Computed values

r2SCAN+rVV10 gives MoCl5 adsorbed on a full inhibitor layer of trimethoxy(propyl)silane (bound by Si(nPr)(OMe)3 → SiC5H13O2* + CH2O* + ½ H2; 2.0 per nm²), less one molecule per cell, on clean (110) surface of tungsten (1.48 nm² surface unit cell) (remark: the reference layer relaxed to a lower form) a shortest distance from the molecule's Cl to the surface's W of 2.43 Å, a shortest distance from the molecule's Mo to the surface's W of 2.58 Å, a height of the precursor's Mo above the undisturbed layer's top heavy atom of -3.0 Å and a net Bader charge of the adsorbed molecule of -1.94 e.